crystal	space group	case	theory	remark	result
AlGaBAs3(1 0 0) surface	Imm2, No. 44	t_film = 9.4 Å	HISS	-	electron affinity (EA) 4.50 eV
Mn5MoV4(1 1 0) surface	P4/mmm, No. 123	t_film = 4.0 Å	r2SCAN	doubtful	near-Fermi-level density of states (DOS, window half-width ≈ 0.2 eV) 1.084 states/eV per atom